Formula; Space group; Case; Theory; Remark; Heat of formation [eV atom⁻¹]
zirconium niobium magnesium carbide (Zr3NbMg2C2); P-3m1; P3m1 site ordering, fraction of unlike pairs = 0%; hybrid DFT (HSE06); doubtful: it includes the strain energy of another functional's geometry; -0.51